r²SCAN+rVV10 gives K2TlI3 [Immm] an electron density of states mass of 1.6 m_e, an effective density of conduction states at 300 K of 4.9e+19 per cm³, a distance to the next conduction band of 0.05 eV, a hole mass of 0.94 m_e, a hole density of states mass of 5.0 m_e and an effective density of valence states at 300 K of 2.8e+20 per cm³.